DFT results

- Ac3AlO6 (Cmc21): r2SCAN ρ 7.81 g cm⁻³, decomposition energy (negative if stable) 25 meV/atom, cohesive energy of the solid 6.69 eV atom⁻¹